DFT results

## hibonite (CaAl$_{12}$O$_{19}$)
r2SCAN shifted to the HSE06 gap results
refractive index at 589 nm (across c): 1.73
refractive index at 589 nm (along c): 1.72
measured: refractive index = 1.757 (hexagonal, at 589 nm, in the basal plane, very little SiO2, TiO2 and Fe2O3 impurity), refractive index = 1.78 (at 589 nm, along c)